Simulation summary

| formula | symmetry | case | functional | result |
|---|---|---|---|---|
| 1T-NbSe2 | P-3m1 | (0001) biaxial strain, ε = -3% | optB88-vdW | minimum optical phonon frequency ω_min at the Γ point (imaginary modes negative) 146.1 cm⁻¹ |
| Cd2SeTe | P3m1 | at p = 4 GPa | bond-order (force field) | minimum optical phonon frequency ω_min at the Γ point (imaginary modes negative) 58.36 cm⁻¹ |
| ThPt2Si2 | I4/mmm | -1.2% biaxial strain in the (100) plane | DFT-PBEsol | minimum optical phonon frequency ω_min at the Γ point (imaginary modes negative) 50.88 cm⁻¹ |
| HfZrC2 | P4/mmm | uniaxial [001] strain of -3.6% | DFT-r2SCAN | minimum optical phonon frequency ω_min at the Γ point (imaginary modes negative) 192.2 cm⁻¹ |
| rock-salt ZrN | Fm-3m | +0.75% biaxial strain in the (001) plane | DFT-PBE | minimum optical phonon frequency ω_min at the Γ point (imaginary modes negative) 456.3 cm⁻¹ |
| Mg3P2 | P-3m1 | - | DFT-r2SCAN | minimum optical phonon frequency ω_min at the Γ point (imaginary modes negative) 148.2 cm⁻¹; relative permittivity ε_r (electronic contribution, averaged over directions) 7.830; long-wavelength index of refraction (isotropic average) 2.798 |
| AuAgGa2 | Fm-3m | - | DFT-PBE | minimum optical phonon frequency ω_min at the Γ point (imaginary modes negative) 63.02 cm⁻¹ |
| FeNiCdZn | Pmm2 | - | MACE-MPA-0 (machine-learned potential) | minimum optical phonon frequency ω_min at the Γ point (imaginary modes negative) 81.00 cm⁻¹ |
| Ca2LaNbO6 | Fm-3m | - | DFT-PBEsol | minimum optical phonon frequency ω_min at the Γ point (imaginary modes negative) -247.8 cm⁻¹ |
| beta-H2NiO2 | - | (0001) in-plane biaxial strain of +1.5%, no out-of-plane cell relaxation | rev-vdW-DF2 | minimum optical phonon frequency ω_min at the Γ point (imaginary modes negative) 305.0 cm⁻¹ |
| NiPtAl6 | P-6m2 | - | EAM (force field) | minimum optical phonon frequency ω_min at the Γ point (imaginary modes negative) -30.38 cm⁻¹ |
| In2GaP2Sb | Imm2 | using the In2GaAs2Sb cell parameters | DFT-r2SCAN | minimum optical phonon frequency ω_min at the Γ point (imaginary modes negative) 65.50 cm⁻¹ |